DFT results

formula; case; theory; remark; result
unsupported (101) nanosheet comprising 8 cationic layers of orthorhombic Pca21-ZrO2; polar axis c, with 1 × (O replaced by NH) on each face per 37 Å² cell; r2SCAN+rVV10; "not checked against measurements; it may have no barrier to the lower form; only metastable"; "avg. NH–cation bond length (CN 3, positive polar face) 2.27 Å; mean net charge from Bader analysis of NH with 3 cation neighbours on the polarisation's positive face -1.20 e; average bond length of 2-fold coordinated O at the positive polar surface 2.01 Å; average q_Bader of O bound to 2 cations (P+ face) -1.26 e; average bond length of 3-fold coordinated O at the positive polar surface 2.13 Å; average q_Bader of O bound to 3 cations (P+ face) -1.33 e"
a free-standing (011) film of 8 cation layers cut from polar orthorhombic (Pca21) Hf0.5Zr0.5O2; polar axis c, Hf and Zr in alternate planes, with 3 × (O replaced by NH) on each face per 37 Å² cell; r2SCAN+rVV10; "not checked against measurements; it may have no barrier to the lower form; only metastable"; "avg. NH–cation bond length (CN 3, positive polar face) 2.25 Å; mean net charge from Bader analysis of NH with 3 cation neighbours on the polarisation's positive face -1.22 e; avg. NH2–cation bond length (CN 2, positive polar face) 2.38 Å; mean net charge from Bader analysis of NH2 with 2 cation neighbours on the polarisation's positive face -0.67 e; average bond length of 3-fold coordinated O at the positive polar surface 2.14 Å; average q_Bader of O bound to 3 cations (P+ face) -1.34 e"